Task: estimate the r2SCAN with the gap of HSE06, with independent particles result for BaCaZr2O6 (Imm2).
Answer: imaginary part of the film's refractive index at 365 nm 0.00 and real part of the film's complex refractive index at 365 nm 2.13

Task: estimate the r2SCAN+U result for CaLa4Mo2O12 (C2/m).
Answer: mass per unit volume 5.65 g/cm^3 and energy relative to the most stable decomposition products 25 meV/atom

Task: estimate the r²SCAN result for ScIn(BO3)2 (R-3).
Answer: formation energy -2.78 eV atom⁻¹

Q: What does r²SCAN give for Zn2PtO4 (Imma)?
A: The bulk modulus K is 171 GPa.

Q: What does r²SCAN give for a (0001)-oriented surface of CuScS2 (R-3m) (remark: may be polar)?
A: The surface energy γ is 1.73 J/m^2.

Task: estimate the linear response in r2SCAN result for Nb5B6 (Cmmm).
Answer: electron-phonon interaction constant λ 0.33

Q: What does perturbation theory (r2SCAN) give for stannum indium sulfide (In4SnS8) (R3m)?
A: The ε∞ (AMSET input) is 6.5.

Q: What does linear response in r2SCAN give for La4Ir2I3 (P-3m1)?
A: The λep (r2SCAN) is 0.56.